Simulation summary

formula; space group; system; method; V-site bond length averaged over the 14 nearest neighbours [Å]
V6AlSb; Pm-3; on the lattice of Nb6AlSb; GGA-PBE; 3.053